[rev-vdW-DF2] splitting of Zr(CH3)2* into Zr(CH3)* and CH3* on the silicon-terminated (021) face of ZrSi2 (c the shortest axis, b the longest) (remark: the barrier may be too low, as DFT didn't follow the whole path): stretched Zr-C bond length in the TS geometry (bond breaking) = 3.35 Å, abs(ν_imag) at the TS, rigid slab = 95 cm⁻¹, net charge on the adsorbate at the saddle point (Bader partitioning) = 0.25 e, zero-point vibrational energy correction to the forward reaction barrier = 0.02 eV